Calculated properties

When a (100) film of SrCdGeTe4 (about 13 Å thick (on the ordered crystal's own axes), with S for the outermost Te) is calculated with HSE06@PBE, the theoretical E_gap is 1.3 eV.

We ran LDA on ZrSnSe4 (P2/m) (remark: doubtful: it includes the strain energy of another functional's geometry) and found that its formation energy per atom is -0.8 eV/atom.

When the (110) facet of IrCuAl2 (#67) (6.5 Å thick film) is calculated with PBE+rVV10L, the N(E) within ~0.2 eV of E_F is 0.500 states/eV per atom.

We ran PBE+D3(BJ) on a sheet of ordered InSe0.5S0.5 (#186) (1L) (remark: doubtful) and found that its ionization energy is 6.1 eV.

When Cu6PtNi (#187) is calculated with revTPSS, the N(E) within ~0.4 eV of E_F is 0.583 states/eV per atom.

When a sheet of rhombohedral diantimony triselenide (layer count 2) is calculated with PBE+D3(BJ), the energy of cleavage is 0.4 J/m².

We ran PBEsol on the (10-10) facet of GaSc2N3 (#164) (8.2 Å thick film) and found that its ionization energy is 4.3 eV.

When neutral antisite Se on the S sublattice (Se_S) in ordered CdS0.5Se0.5 (#160) (28-atom host supercell, chemical potentials taken from the elemental phases) is calculated with PET-OMAD-S (machine-learned potential), the formation energy E_f is 0.1 eV.

We ran WC on ordered Sr0.25Ca0.75Mg2 (#156) and found that its N(E) within ~0.4 eV of E_F is 0.698 states/eV per atom.

We ran LDA on the (100) surface of TaNbTe8 (P422) (6.5 Å film) and found that its E_vac − E_F is 4.8 eV.

When the (111) facet of cubic Sc3In (5.2 Å thick film) is calculated with LDA, the N(E) within ~0.2 eV of E_F is 1.779 states/eV per atom.

When a sheet of InS (indium(II) sulfide) (#194) (1L) is calculated with PBE+D3(BJ), the EA is 4.5 eV.

We ran BLYP on neutral antisite Co on the Ta sublattice (Co_Ta) in half-Heusler TaCoSb (supercell size: 24 atoms) and found that its N(E) within ~0.4 eV of E_F is 0.802 states/eV per atom, its near-E_F spin polarization is -22.36 %, its total spin moment m_s of the cell is 0.945 μ_B and its largest local spin magnetic moment μ_spin is 1.169 μ_B.

We ran MACE-MPA-0 (machine-learned potential) on an In-for-Mo substitution (In_Mo) (site 1 of 4) in ordered MoS0.25Se0.25Te1.5 (#6) (on 1 of 8 sublattice sites) (remark: doubtful: it includes the strain energy of another functional's geometry) and found that its substitutional energy is 2.6 eV.

We ran PBE on the (11-20) surface of TaN (P-6m2) (8.7 Å film) and found that its N(E) within ~0.2 eV of E_F is 0.532 states/eV per atom.

When the (111) facet of NiAs2 (nickel diarsenide) (#225) (16.7 Å thick film) is calculated with PW91, the N(E) within ~0.2 eV of E_F is 0.404 states/eV per atom.